Calculated properties

CsTlPdF6 (No. 216) / r2SCAN / ΔHf: -2.03 eV/atom
EuGd3C2Cl3 (P21/m) / PBE / average volume per atom: 23.2 A^3/atom
AgFe2OF5 (No. 74) / r²SCAN+U / maximum on-site magnetic moment: 4.06 Bohr magnetons / μ0M: 0.00 T / min(E_non-FM) − EFM: -105 meV per magnetic atom
Cs3Nb2Cl9 (P63/mmc) / r²SCAN+rVV10 / average volume per atom: 28.9 A^3/atom